compound	case	method	maximum attractive force on the departing Mg atom [eV/Å]	upward displacement of the Mg atom at maximum force [Å]	ejection angle from the surface normal as the Mg clears the surface [deg]	lateral KE of the ejected Mg as it comes clear [eV]	substrate kinetic energy as the magnesium atom escapes from the surface [eV]	largest displacement of any substrate atom when the magnesium atom breaks free of the surface [Å]
hydroxylated MgO(111), with 13.1 bridging OH per nm²	recoil ejection of Mg from the surface, 0.91 nm² slab at 0 K, Mg launched at 22.13 eV along the outward normal from 2.02 Å below the top atom, 6 bonds to substrate O, single run	r²SCAN molecular dynamics	5.80	0.72	0	0.00	2.59	1.82